DFT results

a-La0.7Zr0.3O1.65/4H-SiC by dielectric-dependent PBE0 (remark: a learned potential made the glass) -> calculated insulator band gap 5.467 eV
monolayer ZrSe2 stacked on monolayer In2Se3-oct by HSE06 with r²SCAN's spin-orbit shift -> calculated band gap E_g of In2Se3-oct 1.504 eV, calculated band gap E_g of ZrSe2 1.075 eV
ScVO4 (101)/GaAs (110) heterojunction by r²SCAN+rVV10 with HSE06 band edges -> valence band step from GaAs to ScVO4 -3.59 eV, conduction band step from GaAs to ScVO4 -0.75 eV
WB (001)/MgSe2 (100) junction by r²SCAN+rVV10 (remark: this method failed a lab check: work of separation) -> work of separation W_sep 1.36 J/m^2